DFT results

Pd on Si's site in 4H-SiC (space group P63mc) (4H polytype, hexagonal (h) Si site, charge -1, 3 unpaired electrons, no free-carrier scattering, 1e20 defects/cm³, averaged over directions) was studied in r2SCAN + T-matrix and Boltzmann transport (remark: this method missed its lab check on dopants that give free carriers; the defect's scattering is probably a little low; leaves out scattering by the defect's spin or reorientation), where its lattice thermal conductivity κL at 200 K equals 246 W/(m·K), its lattice thermal conductivity κL at 400 K equals 125 W/(m·K) and its lattice thermal conductivity κL at 600 K equals 87.7 W/(m·K).
Within HSE06 (partly with r2SCAN force constants) + T-matrix and Boltzmann transport, the point defect As_Al in AlN (q = +2, defect density 1×10²⁰ cm⁻³, without phonon-carrier scattering, orientational average) (remark: the same calculation in r2SCAN missed its lab check on dopants that give free carriers; the defect's scattering is probably a little low) is found to have a lattice thermal conductivity κL at 200 K of 276 W/(m·K), a lattice thermal conductivity κL at 400 K of 136 W/(m·K) and a lattice thermal conductivity κL at 600 K of 93.4 W/(m·K).